{"compound": "otherwise clean Si(001)-2×1", "system": "reaction PH* → P* + H* (decomposition of an adsorbed fragment; the group's H moves to a surface Si atom that is two bonds from its site) bridging the two atoms of one dimer (Si and Si), 2.36 nm² cell", "method": "transition-state theory on RPBE//r2SCAN+rVV10", "remark": "r2SCAN+rVV10 missed its lab check on barriers; the path was followed in a higher electronic state", "log10 of the rate constant of crossing the barrier in s⁻¹ (400 °C)": 6.7, "log10 of the rate constant of crossing the barrier in s⁻¹ (600 °C)": 8.1, "log10 of the rate constant of crossing the barrier in s⁻¹ (800 °C)": 9.0, "log10 of the rate constant of crossing the barrier in s⁻¹ (1000 °C)": 9.6}
{"compound": "H-covered, 2×1-reconstructed Si0.75Ge0.25(001) surface", "system": "reaction H* + H* → H2(g) (recombinative desorption) at neighbouring atoms of two dimers in one row (Si-H and Si-H), 2.41 nm² supercell", "method": "transition-state theory on ωB97M-V//r2SCAN+rVV10", "remark": "r2SCAN+rVV10 missed its lab check on barriers; one random arrangement of the alloy", "log10 of the rate constant of crossing the barrier in s⁻¹ (400 °C)": -6.9, "log10 of the rate constant of crossing the barrier in s⁻¹ (600 °C)": -2.0, "log10 of the rate constant of crossing the barrier in s⁻¹ (800 °C)": 1.0, "log10 of the rate constant of crossing the barrier in s⁻¹ (1000 °C)": 3.1}
{"compound": "bare Ru(0001)", "system": "reaction Me* + H* → CH4 (ligand's removal by adsorbed hydrogen; following CH4 → Me* + H*), 1.01 nm² cell", "method": "transition-state theory on r2SCAN+rVV10", "remark": "not checked against measurements", "log10 of the rate constant of crossing the barrier in s⁻¹ (100 °C)": -2.2, "log10 of the rate constant of crossing the barrier in s⁻¹ (200 °C)": 1.3, "log10 of the rate constant of crossing the barrier in s⁻¹ (300 °C)": 3.7, "log10 of the rate constant of crossing the barrier in s⁻¹ (400 °C)": 5.3}
{"compound": "hydroxylated α-Al2O3(0001), with 15.3 bridging OH per nm²", "system": "reaction O-H* + O-HfCl3* → (O)2HfCl2* + HCl (later ligand exchange; following O-H* + HfCl4 → O-HfCl3* + HCl; the grafted Hf is bonded to one O and two OH of the surface), 1.37 nm² cell", "method": "transition-state theory on RPBE//r2SCAN+rVV10", "remark": "r2SCAN+rVV10 missed its lab check on barriers; a lower path may exist; the products lie above the transition state", "log10 of the rate constant of crossing the barrier in s⁻¹ (100 °C)": -8.5, "log10 of the rate constant of crossing the barrier in s⁻¹ (200 °C)": -4.0, "log10 of the rate constant of crossing the barrier in s⁻¹ (300 °C)": -1.1, "log10 of the rate constant of crossing the barrier in s⁻¹ (400 °C)": 1.0}
{"compound": "otherwise clean (11-20)-oriented GaN surface", "system": "reaction C2H5* + H* → C2H6(g) (recombinative desorption) at two bonded surface atoms (Ga-C2H5 and N-H), 1.14 nm² supercell", "method": "transition-state theory on rev-vdW-DF2//r2SCAN+rVV10", "remark": "r2SCAN+rVV10 missed its lab check on barriers", "log10 of the rate constant of crossing the barrier in s⁻¹ (700 °C)": 3.5, "log10 of the rate constant of crossing the barrier in s⁻¹ (900 °C)": 5.2, "log10 of the rate constant of crossing the barrier in s⁻¹ (1100 °C)": 6.4}
{"compound": "otherwise H-covered Si(110)", "system": "reaction SiH2Cl* → SiH* + HCl(g) (elimination from an adsorbed fragment; the group's Cl leaves with one of its own H atoms) at two bonded surface atoms (Ge-SiH2Cl and Ge-H), 1.25 nm² cell", "method": "transition-state theory on RPBE//r2SCAN+rVV10", "remark": "not checked against measurements; the products lie above the transition state", "log10 of the rate constant of crossing the barrier in s⁻¹ (400 °C)": -4.5, "log10 of the rate constant of crossing the barrier in s⁻¹ (600 °C)": -0.4, "log10 of the rate constant of crossing the barrier in s⁻¹ (800 °C)": 2.3, "log10 of the rate constant of crossing the barrier in s⁻¹ (1000 °C)": 4.1}
{"compound": "H-covered 4H-SiC(0001) with one adatom bound to each topmost Si", "system": "etch step (*C)3SiH + H2O(g) + H2O(g) → (*C)3Si(OH) + H2(g) + H2O(g) (H2O replacing H, with a second H2O as the proton's relay), cell area 0.98 nm²", "method": "transition-state theory on HSE06-D3(BJ)//r2SCAN+rVV10", "remark": "r2SCAN+rVV10 missed its lab check on barriers; on the hexagonally stacked one of this polytype's two terraces", "log10 of the rate constant of crossing the barrier in s⁻¹ (from the adsorbed state, 25 °C)": -11.9, "log10 of the rate constant of crossing the barrier in s⁻¹ (from the adsorbed state, 250 °C)": -3.3, "log10 of the rate constant of crossing the barrier in s⁻¹ (from the adsorbed state, 600 °C)": 1.2}
{"compound": "β-Si3N4 (0001) surface with NH2 and NH densities of 6.0 and 6.0 nm⁻², respectively", "system": "reaction Hf-N-H* + Ti(NMe2)4 → Hf-N-Ti(NMe2)3* + HNMe2 (next cycle's ligand exchange; following N-H* + HfCl4 → N-HfCl3* + HCl and then N-HfCl3* + NH3 → N-HfCl2(NH2)* + HCl and then N-HfCl2(NH2)* + NH3 → N-HfCl(NH2)2* + HCl and then N-HfCl(NH2)2* + NH3 → N-Hf(NH2)3* + HCl; the grafted Hf is bonded to one N and two NH2 of the surface), 1.50 nm² supercell", "method": "transition-state theory on r2SCAN+rVV10", "remark": "this method missed its lab check on barriers", "log10 of the rate constant of crossing the barrier in s⁻¹ (from the adsorbed state, 100 °C)": 3.5, "log10 of the rate constant of crossing the barrier in s⁻¹ (from the adsorbed state, 200 °C)": 5.2, "log10 of the rate constant of crossing the barrier in s⁻¹ (from the adsorbed state, 300 °C)": 6.3, "log10 of the rate constant of crossing the barrier in s⁻¹ (from the adsorbed state, 400 °C)": 7.1}
{"compound": "otherwise clean GaAs(001)-c(4×4)α", "system": "reaction C2H5* → H* + C2H4(g) (β-hydride elimination; the group's β H atom goes to a surface Ga atom that is two bonds from its site) at the two atoms of one dimer (Ga-C2H5 and bare As), site: central dimer of a block, cell area: 1.28 nm²", "method": "transition-state theory on rev-vdW-DF2//r2SCAN+rVV10", "remark": "not checked against measurements; a lower path may exist; the products lie above the transition state", "log10 of the rate constant of crossing the barrier in s⁻¹ (400 °C)": 1.9, "log10 of the rate constant of crossing the barrier in s⁻¹ (550 °C)": 3.9, "log10 of the rate constant of crossing the barrier in s⁻¹ (700 °C)": 5.3}
{"compound": "α-cristobalite SiO2(101) with single silanols (one OH per surface Si) at 4.9 per nm²", "system": "reaction O-Sn(NMe2)3* + OH → O-Sn(NMe2)2(NMeCH2)* + H2O (hydrogen abstraction by a radical; following O-H* + Sn(NMe2)4 → O-Sn(NMe2)3* + HNMe2; the grafted Sn is bonded to one O of the surface), 1.63 nm² supercell", "method": "transition-state theory on HSE06-D3(BJ)//r2SCAN+rVV10", "remark": "not checked against measurements; depends on whether the radical takes a hydrogen bond; the products lie above the transition state; the surface has already gained unpaired spins", "log10 of the rate constant of crossing the barrier in s⁻¹ (from the adsorbed state, 100 °C)": 4.4, "log10 of the rate constant of crossing the barrier in s⁻¹ (from the adsorbed state, 200 °C)": 6.0, "log10 of the rate constant of crossing the barrier in s⁻¹ (from the adsorbed state, 300 °C)": 7.1, "log10 of the rate constant of crossing the barrier in s⁻¹ (from the adsorbed state, 400 °C)": 7.9}
{"compound": "hydroxylated (001) surface of monoclinic HfO2, bearing 7.6 bridging OH groups per square nanometre", "system": "reaction O-Hf(C5H5)(NMe2)2* + H2O → O-Hf(C5H5)(NMe2)(OH)* + HNMe2 (co-reactant's ligand exchange; following O-H* + HfCp(NMe2)3 → O-Hf(C5H5)(NMe2)2* + HNMe2; the grafted Hf is bonded to two O and one OH of the surface), 1.06 nm² supercell", "method": "transition-state theory on HSE06-D3(BJ)//r2SCAN+rVV10", "remark": "r2SCAN+rVV10 missed its lab check on barriers; a higher saddle may lie on the way; the barrier may be largely the molecule's release from another site", "log10 of the rate constant of crossing the barrier in s⁻¹ (from the adsorbed state, 300 °C)": 5.0, "log10 of the rate constant of crossing the barrier in s⁻¹ (from the adsorbed state, 400 °C)": 6.1}
{"compound": "fluorinated wurtzite ZnO(10-10) with 11.9 F/nm²", "system": "ligand transfer F* + AlCl(CH3)2 → Cl* + AlF(CH3)2, which hands Cl to a top Zn atom (originally bonded to 4 F and 1 O), 1.34 nm² supercell", "method": "transition-state theory on RPBE//r2SCAN+rVV10", "remark": "r2SCAN+rVV10 missed its lab check on barriers; a higher saddle may lie on the way; a lower path may exist; the products lie above the transition state; the surface is metastable, as it has a lower form", "log10 of the rate constant of crossing the barrier in s⁻¹ (from the adsorbed state, 150 °C)": 7.9, "log10 of the rate constant of crossing the barrier in s⁻¹ (from the adsorbed state, 250 °C)": 8.8, "log10 of the rate constant of crossing the barrier in s⁻¹ (from the adsorbed state, 350 °C)": 9.4}
{"compound": "Ge(110), with one H on each top Ge atom", "system": "etch step (*Ge)(*GeH)2GeH + HF(g) + NH3(g) → (*Ge)(*GeH)2GeF + H2(g) + NH3(g) (HF replacing H, with NH3 as the proton's relay), 1.36 nm² cell", "method": "transition-state theory on HSE06-D3(BJ)//r2SCAN+rVV10 with a ωB97M-V cluster correction", "remark": "r2SCAN+rVV10 missed its lab check on barriers", "log10 of the rate constant of crossing the barrier in s⁻¹ (from the adsorbed state, 25 °C)": -15.1, "log10 of the rate constant of crossing the barrier in s⁻¹ (from the adsorbed state, 250 °C)": -3.7, "log10 of the rate constant of crossing the barrier in s⁻¹ (from the adsorbed state, 600 °C)": 2.4}
{"compound": "clean Si(001)-(2×1)", "system": "reaction As (second layer) + Si (top layer) → As (top layer) + Si (second layer) (direct exchange between the top two layers; the two bonded atoms swap places directly, with no adatom or vacancy to help), 2.36 nm² supercell", "method": "transition-state theory on r2SCAN+rVV10", "remark": "not checked against measurements; a bare dimer is flat rather than buckled in some state", "log10 of the rate constant of crossing the barrier in s⁻¹ (400 °C)": 5.3, "log10 of the rate constant of crossing the barrier in s⁻¹ (600 °C)": 7.1, "log10 of the rate constant of crossing the barrier in s⁻¹ (800 °C)": 8.3, "log10 of the rate constant of crossing the barrier in s⁻¹ (1000 °C)": 9.1}
{"compound": "hydroxylated monoclinic ZrO2(001), with 7.5 bridging OH per nm²", "system": "reaction O-H* + O-Hf(C5H5)(NMe2)2* → (O)2Hf(C5H5)(NMe2)* + HNMe2 (later ligand exchange; following O-H* + HfCp(NMe2)3 → O-Hf(C5H5)(NMe2)2* + HNMe2; the grafted Hf is bonded to two O and one OH of the surface), 1.07 nm² cell", "method": "transition-state theory on r2SCAN+rVV10", "remark": "this method missed its lab check on barriers; the products lie above the transition state", "log10 of the rate constant of crossing the barrier in s⁻¹ (100 °C)": 8.5, "log10 of the rate constant of crossing the barrier in s⁻¹ (200 °C)": 9.4, "log10 of the rate constant of crossing the barrier in s⁻¹ (300 °C)": 10.0, "log10 of the rate constant of crossing the barrier in s⁻¹ (400 °C)": 10.4}
{"compound": "clean (110)-oriented InP surface", "system": "reaction Mg (adatom) + In (top layer) → Mg (top layer) + In (adatom) (an adatom's exchange into the top layer), 1.47 nm² supercell", "method": "transition-state theory on HSE06-D3(BJ)//r2SCAN+rVV10", "remark": "not checked against measurements; its electronic state is in doubt", "log10 of the rate constant of crossing the barrier in s⁻¹ (400 °C)": 6.8, "log10 of the rate constant of crossing the barrier in s⁻¹ (550 °C)": 7.9, "log10 of the rate constant of crossing the barrier in s⁻¹ (700 °C)": 8.7}